Simulation summary

LAK on r2SCAN geometries run on amorphous In-Ga oxide (In:Ga = 2:1), O atom (bonded to 3 In and 1 Ga; 2.87 Å from the defect) at an O vacancy (charge +2; the missing O was bonded to 3 In and 1 Ga; nearest metals Ga at 2.1 Å, In at 2.2 Å, In at 2.6 Å, In at 2.6 Å and Ga at 3.3 Å) (remark: such values missed their lab check; a learned potential made the glass) finished: ¹⁷O NMR quadrupolar coupling parameter C_Q = -1.42 MHz
ωB97M-V//PBE0-D3(BJ) run on gas-phase reaction BiCl2(NHtBu) → BiCl2 + NHtBu (remark: not checked against measurements) finished: bond dissociation enthalpy (BDE) at 298 K = 214.6 kJ/mol, reaction Gibbs energy, ΔrG, at T = 298 K and p = 1 bar = 158 kJ/mol, reaction Gibbs energy, ΔrG, at T = 500 K and p = 1 bar = 118 kJ/mol, reaction Gibbs energy, ΔrG, at T = 700 K and p = 1 bar = 78 kJ/mol
transition-state theory on RPBE run on single Ru adatom at a B step (with a triangular microfacet) of fcc Co(111) (remark: the same calculation in r2SCAN+rVV10 missed its lab check on barriers; the prefactor is assumed, and may be tenfold off) finished: Γex per path for step descent at 25 °C = 3.4e+09 s⁻¹, Γex per path for step descent at 100 °C = 1.2e+10 s⁻¹, Γex per path for step descent at 250 °C = 5.3e+10 s⁻¹
harmonic transition-state theory on r2SCAN+rVV10//rev-vdW-DF2 run on CH2CHCH* → C2H2* + CH2* step on the Ni-terminated (100) facet of δ-Ni2Si, indexed with b < a < c (remark: the same calculation in rev-vdW-DF2 missed its lab check on barriers; the surface itself rearranges) finished: base-10 logarithm of the forward reaction rate constant in s⁻¹ at 200 °C = 1.0, base-10 logarithm of the forward reaction rate constant in s⁻¹ at 300 °C = 3.0, base-10 logarithm of the forward reaction rate constant in s⁻¹ at 400 °C = 4.5, lg(k_rev/s⁻¹) at 300 °C, site-normalised, unit coverages = 6.8